First-principles data

## ordered Ga$_{0.5}$Al$_{0.5}$Sb [#115], vanadium substitutional on Al, an ordered alloy, in the growth that favours it most, with chemical potentials relative to the elements of -0.36 eV for V and -0.36 eV for Al
r2SCAN+rVV10 with HSE06 band edges results
remark: not checked against measurements
defect formation energy of the 0 charge state for E$_F$ at the valence band edge: 1.28 eV
defect formation energy of the -1 charge state for E$_F$ at the valence band edge: 2.26 eV
defect formation enthalpy with the Fermi energy at midgap: 1.28 eV

## O$_4$SnZn$_2$ [#91], K substitutional on Zn, on the 4c site with 4 O neighbours at a mean 1.99 Å, in the growth that favours it most, with chemical potentials relative to the elements of -2.36 eV for K and -2.18 eV for Zn
r2SCAN with HSE06 band edges results
remark: not converged with the cell's size; not checked against measurements
defect formation energy of the -1 charge state for E$_F$ at the valence band edge: 4.20 eV
defect formation enthalpy with the Fermi energy at midgap: 2.57 eV

## ordered Ga$_{0.75}$Al$_{0.25}$P [#215], Gd substitutional on Al, an ordered alloy, in the growth that favours it most, with chemical potentials relative to the elements of -3.63 eV for Gd and -1.43 eV for Al
r2SCAN with HSE06 band edges results
remark: not converged with the cell's size; the defect may not keep this charge in a larger cell; the guest's 4f shell is frozen; not checked against measurements
defect formation energy of the -1 charge state for E$_F$ at the valence band edge: 5.23 eV
defect formation energy of the -2 charge state for E$_F$ at the valence band edge: 7.98 eV

## hafnon (HfO$_4$Si), Bi substitutional on Si, with the pure elements as reservoirs
HSE06 hybrid DFT results
remark: an unsure finite-size correction; not checked against measurements
defect formation energy of the -5 charge state for E$_F$ at the valence band edge: 39.39 eV

## GaAl3P4 [P-43m], Sn on P's site, an ordered alloy, in the growth that favours it most, with chemical potentials relative to the elements of 0 eV for Sn and -1.05 eV for P
r2SCAN with HSE06 band edges + a polaron self-interaction correction results
remark: not checked against measurements
defect formation energy of the 0 charge state for E$_F$ at the valence band edge: 2.25 eV

## 3R-MoS$_2$ [#160], B in an interstitial position, in the growth that favours it most, with chemical potentials relative to the elements of -0.2 eV for B
r2SCAN+rVV10 with HSE06 band edges results
remark: a lower state may be missing; not checked against measurements
defect formation energy of the -2 charge state for E$_F$ at the valence band edge: 5.62 eV
defect formation energy of the -3 charge state for E$_F$ at the valence band edge: 7.13 eV

## clausthalite (PbSe), Mo substitutional on Pb, in the growth that favours it most, with chemical potentials relative to the elements of 0 eV for Mo and -0.2 eV for Pb
r2SCAN+rVV10 with HSE06 band edges results
remark: the defect may not keep this charge in a larger cell; not checked against measurements
defect formation energy of the +4 charge state for E$_F$ at the valence band edge: 0.99 eV
defect formation energy of the +3 charge state for E$_F$ at the valence band edge: 1.17 eV

## ScAl7N8 [Cm], interstitial W, an ordered alloy, in the growth that favours it most, with chemical potentials relative to the elements of 0 eV for W
r2SCAN with HSE06 band edges results
remark: a lower state may be missing; an unsure finite-size correction; not checked against measurements
defect formation energy of the -4 charge state for E$_F$ at the valence band edge: 30.81 eV

## luzonite Ga$_{0.75}$Al$_{0.25}$As, Sn substitutional on Ga, an ordered alloy, in the growth that favours it most, with chemical potentials relative to the elements of 0 eV for Sn and -0.75 eV for Ga
r2SCAN with HSE06 band edges + a hydrogenic model with r2SCAN's band mass results
remark: not checked against measurements
defect formation energy of the 0 charge state for E$_F$ at the valence band edge: 1.13 eV

## AlSb [#216], Bi substitutional on Al, in the growth that favours it most, with chemical potentials relative to the elements of -0.03 eV for Bi and -0.48 eV for Al
r2SCAN+rVV10 with HSE06 band edges results
remark: not checked against measurements
defect formation energy of the +2 charge state for E$_F$ at the valence band edge: 0.41 eV
defect formation energy of the +1 charge state for E$_F$ at the valence band edge: 0.62 eV
defect formation energy of the 0 charge state for E$_F$ at the valence band edge: 1.34 eV
defect formation energy of the -1 charge state for E$_F$ at the valence band edge: 3.29 eV
defect formation energy of the -2 charge state for E$_F$ at the valence band edge: 5.14 eV
defect formation enthalpy with the Fermi energy at midgap: 1.34 eV

## ordered Ga$_{0.875}$Al$_{0.125}$As [#216], Pt substitutional on Al, an ordered alloy, in the growth that favours it most, with chemical potentials relative to the elements of -1.24 eV for Pt and -0.98 eV for Al
r2SCAN with HSE06 band edges results
remark: the defect may not keep this charge in a larger cell; not checked against measurements
defect formation energy of the -3 charge state for E$_F$ at the valence band edge: 6.43 eV

## rhombohedral BaO$_3$Ti, Be substitutional on Ba, in the growth that favours it most, with chemical potentials relative to the elements of -2.07 eV for Be and -3.02 eV for Ba
r2SCAN with HSE06 band edges results
remark: not checked against measurements
defect formation energy of the +2 charge state for E$_F$ at the valence band edge: 0.86 eV
defect formation energy of the 0 charge state for E$_F$ at the valence band edge: 2.68 eV
defect formation enthalpy with the Fermi energy at midgap: 2.68 eV

## ordered Mg$_{0.75}$Cd$_{0.25}$Te [#215], vanadium substitutional on Mg, an ordered alloy, in the growth that favours it most, with chemical potentials relative to the elements of -0.25 eV for V and -1.02 eV for Mg
r2SCAN+rVV10 with HSE06 band edges results
remark: not checked against measurements
defect formation energy of the +1 charge state for E$_F$ at the valence band edge: -0.10 eV
defect formation energy of the 0 charge state for E$_F$ at the valence band edge: 1.16 eV
defect formation energy of the -1 charge state for E$_F$ at the valence band edge: 4.01 eV
defect formation enthalpy with the Fermi energy at midgap: 1.16 eV

## alpha-Ga2O3 [R-3c], interstitial Ar, in the growth that favours it most, with chemical potentials relative to the elements of 0 eV for Ar
r2SCAN with HSE06 band edges results
remark: a lower state may be missing; the guest may have taken a host atom's site; an unsure finite-size correction; not checked against measurements
defect formation energy of the +4 charge state for E$_F$ at the valence band edge: 2.65 eV

## ordered In$_{0.25}$Al$_{0.75}$As [#215], Ar in an interstitial position, an ordered alloy, in the growth that favours it most, with chemical potentials relative to the elements of 0 eV for Ar
r2SCAN with HSE06 band edges results
remark: a lower state may be missing; not checked against measurements
defect formation energy of the +2 charge state for E$_F$ at the valence band edge: 3.75 eV
defect formation energy of the +1 charge state for E$_F$ at the valence band edge: 4.26 eV
defect formation energy of the 0 charge state for E$_F$ at the valence band edge: 4.31 eV
defect formation enthalpy with the Fermi energy at midgap: 4.31 eV

## rhombohedral AlLaO$_3$, As in an interstitial position, with the pure elements as reservoirs
HSE06 hybrid DFT results
remark: a lower state may be missing; the guest may have taken a host atom's site; not converged with the cell's size; not checked against measurements
defect formation energy of the -3 charge state for E$_F$ at the valence band edge: 22.19 eV